Computed values

Mo3Be in Pm-3n
functional: r2SCAN+rVV10
mean atomic volume: 13.9 Å³/atom

AgGe2SbTe4 in P4/mmm
functional: r2SCAN+rVV10, from the optical spectrum
conduction-electron plasma energy: 2.36 eV

Li3Tm5P2S6 in R3m, temperature: 300
functional: Boltzmann equation in PET-OMat, on a structure that the potential relaxed and DFT didn't
coherence (tunnelling) conductivity normalised to total κL at 300 K (BTE, MLIP force constants): 3 %
relative weight of the four-phonon channel in the scattering of phonons that carry heat, from MLIP-based Boltzmann transport at 300 K: 8 %
Λ at κ_cum/κL = 0.5 (MLP-based phonon BTE, 300 K): 26.7 nm

Ti2Ag in I4/mmm
functional: PBEsol
λep⟨(ħω)²⟩: 157 meV²
ω_log: 16.4 meV

BaGe3 in P63/mmc
functional: r2SCAN+rVV10, for the best-conducting or the mean polarisation
lowest plasmon energy ħω_p (highest-conductivity or averaged polarization): 11.73 eV

SrIn3Sn in I4mm
functional: PBEsol
computed band gap: 0.00 eV

FeIr4 in I4/mmm
functional: r2SCAN, from the Fermi surface
mean plasma frequency: 5.50 eV

CsRbO2 in C2/c
functional: r2SCAN
mean atomic volume: 24.5 Å³/atom